First-principles data

[r2SCAN meta-GGA] TiCuSi2 [I4/mmm]: bare Drude plasma energy = 4.04 eV, minimum unscreened ħω_p over polarizations = 3.00 eV, lowest bulk plasmon energy = 18.81 eV, total solar absorptance of an opaque surface = 43 %, fraction of daylight transmitted by a 10-nm-thick film = 20 %, hyperbolic spectral bandwidth Δ(ħω) = 0.00 eV
[r2SCAN meta-GGA] InGaSn4 [Immm]: bare Drude plasma energy = 8.62 eV, minimum unscreened ħω_p over polarizations = 8.48 eV, lowest bulk plasmon energy = 13.03 eV, Q_LSP (−ε′/ε″) at 633 nm = 1.5, total solar absorptance of an opaque surface = 14 %, fraction of daylight transmitted by a 10-nm-thick film = 11 %
[r2SCAN meta-GGA] MgHf2ZrN [P4/mmm]: bare Drude plasma energy = 3.89 eV, minimum unscreened ħω_p over polarizations = 3.70 eV, lowest bulk plasmon energy = 13.78 eV, total solar absorptance of an opaque surface = 48 %, fraction of daylight transmitted by a 10-nm-thick film = 27 %, hyperbolic spectral bandwidth Δ(ħω) = 0.00 eV
[r2SCAN meta-GGA] TaNbWMo3 [P21/m]: bare Drude plasma energy = 6.72 eV, minimum unscreened ħω_p over polarizations = 6.44 eV, lowest bulk plasmon energy = 10.89 eV, Q_LSP (−ε′/ε″) at 633 nm = 0.11, total solar absorptance of an opaque surface = 34 %, fraction of daylight transmitted by a 10-nm-thick film = 17 %
[r2SCAN meta-GGA] ZrTaNbIr [F-43m]: bare Drude plasma energy = 4.78 eV, lowest bulk plasmon energy = 14.33 eV, Q_LSP (−ε′/ε″) at 633 nm = 0.03, total solar absorptance of an opaque surface = 34 %, fraction of daylight transmitted by a 10-nm-thick film = 15 %, average interband ε₂ between 800 and 2500 nm = 60
[r2SCAN meta-GGA] DyFe2Ge2 [I4/mmm]: bare Drude plasma energy = 3.93 eV, minimum unscreened ħω_p over polarizations = 3.72 eV, lowest bulk plasmon energy = 16.57 eV, Q_LSP (−ε′/ε″) at 633 nm = 0.05, total solar absorptance of an opaque surface = 48 %, fraction of daylight transmitted by a 10-nm-thick film = 33 %
[r2SCAN meta-GGA] InSn2 [I4/mmm]: bare Drude plasma energy = 9.71 eV, minimum unscreened ħω_p over polarizations = 9.35 eV, lowest bulk plasmon energy = 12.47 eV, Q_LSP (−ε′/ε″) at 633 nm = 1.5, total solar absorptance of an opaque surface = 13 %, fraction of daylight transmitted by a 10-nm-thick film = 11 %
[r2SCAN meta-GGA] MgNi6Zn6 [Immm]: bare Drude plasma energy = 4.77 eV, minimum unscreened ħω_p over polarizations = 3.82 eV, lowest bulk plasmon energy = 12.56 eV, Q_LSP (−ε′/ε″) at 633 nm = 0.79, total solar absorptance of an opaque surface = 35 %, fraction of daylight transmitted by a 10-nm-thick film = 34 %
[r2SCAN meta-GGA] Mn2Pd8S [P4/mmm]: bare Drude plasma energy = 3.85 eV, minimum unscreened ħω_p over polarizations = 3.66 eV, Q_LSP (−ε′/ε″) at 633 nm = 0.07, total solar absorptance of an opaque surface = 39 %, fraction of daylight transmitted by a 10-nm-thick film = 21 %, hyperbolic spectral bandwidth Δ(ħω) = 0.00 eV
[r2SCAN meta-GGA] NpRu2RhB2 [Cmmm]: bare Drude plasma energy = 3.65 eV, minimum unscreened ħω_p over polarizations = 3.07 eV, lowest bulk plasmon energy = 15.62 eV, total solar absorptance of an opaque surface = 44 %, fraction of daylight transmitted by a 10-nm-thick film = 23 %, hyperbolic spectral bandwidth Δ(ħω) = 0.00 eV
[r2SCAN meta-GGA] PdCuAuIn [F-43m]: bare Drude plasma energy = 8.40 eV, Q_LSP (−ε′/ε″) at 633 nm = 1.8, total solar absorptance of an opaque surface = 23 %, fraction of daylight transmitted by a 10-nm-thick film = 54 %, average interband ε₂ between 800 and 2500 nm = 3.7
[r2SCAN meta-GGA] Sc3CoNi2 [P4/mmm]: bare Drude plasma energy = 5.46 eV, minimum unscreened ħω_p over polarizations = 4.83 eV, lowest bulk plasmon energy = 13.92 eV, total solar absorptance of an opaque surface = 45 %, fraction of daylight transmitted by a 10-nm-thick film = 40 %, hyperbolic spectral bandwidth Δ(ħω) = 0.00 eV
[r2SCAN meta-GGA] Cr3GeN [P-421m]: bare Drude plasma energy = 2.04 eV, minimum unscreened ħω_p over polarizations = 1.45 eV, lowest bulk plasmon energy = 16.41 eV, total solar absorptance of an opaque surface = 48 %, fraction of daylight transmitted by a 10-nm-thick film = 28 %, hyperbolic spectral bandwidth Δ(ħω) = 0.00 eV
[r2SCAN meta-GGA] Sr2ZnAl2 [C2/m]: bare Drude plasma energy = 2.83 eV, minimum unscreened ħω_p over polarizations = 2.33 eV, lowest bulk plasmon energy = 11.08 eV, Q_LSP (−ε′/ε″) at 633 nm = 0.21, total solar absorptance of an opaque surface = 43 %, fraction of daylight transmitted by a 10-nm-thick film = 29 %
[r2SCAN meta-GGA] La2CuAu3 [Fmmm]: bare Drude plasma energy = 4.54 eV, minimum unscreened ħω_p over polarizations = 3.80 eV, lowest bulk plasmon energy = 11.32 eV, Q_LSP (−ε′/ε″) at 633 nm = 1.2, total solar absorptance of an opaque surface = 36 %, fraction of daylight transmitted by a 10-nm-thick film = 47 %
[r2SCAN+rVV10] Sn2PO4 [C2]: bare Drude plasma energy = 3.91 eV, minimum unscreened ħω_p over polarizations = 0.35 eV, lowest bulk plasmon energy = 4.04 eV, onset of interband transitions = 5.12 eV, extent of the optically clear region above the plasmon energy = 1.08 eV, Q_LSP (−ε′/ε″) at 633 nm = 0.16